DFT results

At the HSE06 with spin–orbit coupling level, electron carriers in Sr5BaS6 in No. 12 shows a maximum power factor divided by relaxation time at 300 K of 10 ×10¹⁰ W/(m K² s), a maximum power factor divided by relaxation time at 600 K of 28 ×10¹⁰ W/(m K² s) and a maximum power factor divided by relaxation time at 900 K of 48 ×10¹⁰ W/(m K² s).
According to r²SCAN+rVV10, In2Te2Se in No. 109 has a Δa/a (%) per 1% ΔV/V of 0.24 and a percentage lattice strain Δc/c at 1% volume dilatation of 0.52.
At the r²SCAN+U level, SrFe3O13P3 in No. 11 (remark: without LO-TO splitting) shows a highest optical phonon frequency at Γ of 1175 cm^-1.
According to r2SCAN, NaBS2O8 in P2/c (remark: without LO-TO splitting) has a highest optical phonon frequency at Γ of 1355 cm^-1.
According to PBEsol with spin–orbit coupling, PtSrGe in No. 198 has a superconducting Tc for a Coulomb pseudopotential of 0.10 of 0.00 K and a superconducting Tc for a Coulomb pseudopotential of 0.16 of 0.00 K.
At the r²SCAN+U level, MnCo3MgO8 in No. 5 (600 K) shows a cubic-to-harmonic force ratio in percent at classical thermal displacements of 19, a percentage contribution of four-phonon processes to the scattering of heat-carrying phonons of 14 and a 100 × κC/(κP + κC) of 7.
At the r²SCAN and HSE06 level, Ag2Cu2TeO6 in C2/m shows a ν of the strongest IR band of 419 cm^-1, an intensity of the strongest infrared line of 1526 km/mol, a summed IR intensity ΣI_IR of 5094 km/mol and a maximum polar LO phonon wavenumber of 660 cm^-1.
At the r²SCAN+U level, MoSrF5 in No. 15 shows a net magnetization of 0.00 μB/atom.